Calculations on TiMnSb (P4/nmm) with DFT (r2SCAN) yield a mean atomic volume of 19.4 Å^3/atom.
Calculations on Ag2Al2Sn3GeS8 (P21) with r2SCAN+rVV10 yield a modulus of rigidity of 18 GPa and a modulus of elasticity of 48 GPa.
Calculations on Na₃O(OH) (Pnma) with DFT (r2SCAN) yield a modulus of rigidity of 22 GPa and a modulus of elasticity of 55 GPa.
With DFT (r2SCAN), we obtain for Mg₅Ti₂Nb₂C₃O₆ (P6₃/mmc) a modulus of rigidity of 142 GPa and a modulus of elasticity of 346 GPa.
With DFT (r2SCAN), we obtain for NaAcN2H2 (Cm) a total magnetic moment per atom of 0.00 μB per atom.
Calculations on Ca₄TeS₃ (P2₁/m) with r2SCAN+rVV10 yield a mean atomic volume of 24.9 Å^3/atom.
Calculations on the (401) facet of B-gadolinium sesquioxide with DFT (r2SCAN) yield a surface energy per unit area of 0.99 J/m^2.
With DFT (r2SCAN), we obtain for LiLaYTaO₆ (Pc) a mean atomic volume of 12.4 Å^3/atom.